1L-MoSi<sub>2</sub>N<sub>4</sub>/Cu(111) interface; r²SCAN+rVV10; unrelaxed work of adhesion: 0.429 J/m2; interlayer spacing at the contact: 3.18 angstrom; work function Φ of the contact: 4.96 eV; shift of the vacuum level caused by the 2D overlayer: -0.847 eV
cubic BaS(100)/cubic In<sub>2</sub>O<sub>3</sub>(100) junction; r²SCAN+rVV10 with HSE06 band edges; valence band discontinuity ΔE<sub>v</sub> (positive if higher in BaS): 1.79 eV; conduction band discontinuity ΔE<sub>c</sub> (positive if higher in BaS): 2.25 eV
TiO<sub>2</sub>(100) [P4<sub>2</sub>/mnm]/SnSe(100) [Pnma] junction; r²SCAN+rVV10; work of separation W<sub>sep</sub>: 0.297 J/m2; shortest distance across the interface: 2.76 angstrom; interface dipole potential step ΔV: 0.433 eV
face-centered cubic Pt(100)/ReO3-type UO<sub>3</sub>(100) junction; r²SCAN+rVV10; shortest distance across the interface: 1.99 angstrom; interface dipole potential step ΔV: 0.388 eV
rock-salt NiO(100)/cubic BaSnO<sub>3</sub>(100) junction; r²SCAN+rVV10; work of separation W<sub>sep</sub>: 2.53 J/m2; shortest distance across the interface: 2.11 angstrom; interface dipole potential step ΔV: 0.469 eV
hexagonal NiSb(0001) on top of cubic ThO<sub>2</sub>(111); r²SCAN+rVV10 with HSE06 band edges (remark: this method failed a lab check: a barrier's change between two metals on one substrate); n-type barrier height: 2.15 eV; p-type barrier height: 3.88 eV
InGaAs (In content 81.25%)/In<sub>0.1875</sub>Al<sub>0.8125</sub>As<sub>0.625</sub>Sb<sub>0.375</sub> heterostructure, pseudomorphic on InP(001); HSE06 + SOC; conduction band discontinuity ΔE<sub>c</sub> (positive if higher in In<sub>0.1875</sub>Al<sub>0.8125</sub>As<sub>0.625</sub>Sb<sub>0.375</sub>): 1.09 eV; valence band discontinuity ΔE<sub>v</sub> (positive if higher in In<sub>0.8125</sub>Ga<sub>0.1875</sub>As): 0.0698 eV; calculated band gap E<sub>g</sub> of In<sub>0.8125</sub>Ga<sub>0.1875</sub>As: 0.421 eV; calculated band gap E<sub>g</sub> of In<sub>0.1875</sub>Al<sub>0.8125</sub>As<sub>0.625</sub>Sb<sub>0.375</sub>: 1.59 eV
R-3m Sb(0001) on P63mc GaN(11-20); r²SCAN+rVV10 (remark: this method failed a lab check: work of separation); work of separation W<sub>sep</sub>: 0.601 J/m2
TiW<sub>2</sub>B<sub>6</sub> in R-3m, no. 166; DFT (r2SCAN); magnetization M: 0.00 μB/atom
TlInTeO<sub>6</sub> in P321, no. 150; an estimate of the branch point (r²SCAN); branch-point energy relative to the valence band maximum: 2.80 eV
P42/mnm MgF2(101) on P21212 As2SO6(001); r²SCAN+rVV10 with HSE06 band edges; valence band discontinuity ΔE<sub>v</sub> (positive if higher in MgF<sub>2</sub>): -2.18 eV; conduction band discontinuity ΔE<sub>c</sub> (positive if higher in MgF<sub>2</sub>): 1.73 eV
orthorhombic Si<sub>2</sub>N<sub>2</sub>O(110)/trirutile MgSb<sub>2</sub>O<sub>6</sub>(101) junction; r²SCAN+rVV10 with HSE06 band edges; valence band discontinuity ΔE<sub>v</sub> (positive if higher in Si<sub>2</sub>N<sub>2</sub>O): 1.36 eV; conduction band discontinuity ΔE<sub>c</sub> (positive if higher in Si<sub>2</sub>N<sub>2</sub>O): 4.74 eV